DFT results

- InAu4 [Imma, no. 74]: r2SCAN mean Bader charge (Au) -0.24 e, mean Bader charge (In) 0.95 e
- C6H4CuNO2 [Fdd2]: r²SCAN+rVV10 mean Bader charge (N) -1.32 e, mean Bader charge (H) 0.11 e, mean Bader charge (Cu) 0.70 e, mean Bader charge (C) 0.44 e, mean Bader charge (O) -1.24 e
- MnCoPt2 [P4/mmm]: r2SCAN mean Bader charge (Mn) 1.01 e, mean Bader charge (Co) 0.53 e, mean Bader charge (Pt) -0.77 e
- CsFeScS3 [Cmcm]: r2SCAN mean Bader charge (Cs) 0.83 e, mean Bader charge (Fe) 0.99 e, mean Bader charge (Sc) 1.85 e, mean Bader charge (S) -1.22 e
- WSr3O6 [P21/c, no. 14]: r2SCAN mean Bader charge (Sr) 1.62 e, mean Bader charge (W) 3.15 e, mean Bader charge (O) -1.33 e
- Ga4RuNi2Sr [R-3m, no. 166]: r2SCAN mean Bader charge (Sr) 1.33 e, mean Bader charge (Ni) -0.43 e, mean Bader charge (Ru) -0.66 e, mean Bader charge (Ga) 0.05 e
- Zn2Mg15Ba2 [R-3m, no. 166]: r2SCAN mean Bader charge (Ba) 1.06 e, mean Bader charge (Zn) -1.20 e
- MgCaSe2 [R-3m, no. 166]: r2SCAN mean Bader charge (Ca) 1.49 e, mean Bader charge (Mg) 1.69 e, mean Bader charge (Se) -1.59 e
- MnSrRbCl5 [C2/c, no. 15]: r²SCAN+U+rVV10 mean Bader charge (Rb) 0.88 e, mean Bader charge (Sr) 1.63 e, mean Bader charge (Mn) 1.42 e, mean Bader charge (Cl) -0.79 e
- Au5Sb [Cmmm, no. 65]: r2SCAN mean Bader charge (Au) -0.12 e, mean Bader charge (Sb) 0.62 e
- Au2CuV [P4/mmm, no. 123]: r2SCAN mean Bader charge (V) 1.10 e, mean Bader charge (Cu) 0.29 e, mean Bader charge (Au) -0.70 e
- Ta3CSb [Cmcm, no. 63]: r2SCAN mean Bader charge (Ta) 1.10 e, mean Bader charge (C) -2.06 e, mean Bader charge (Sb) -1.23 e